{"compound": "Ti3W3Al2C4", "space_group": "P3m1", "method": "r2SCAN meta-GGA", "heat of formation [eV per atom]": -0.59}
{"compound": "Ru₂Co₃Ag", "space_group": "P4/mmm", "method": "r2SCAN meta-GGA", "heat of formation [eV per atom]": 0.31}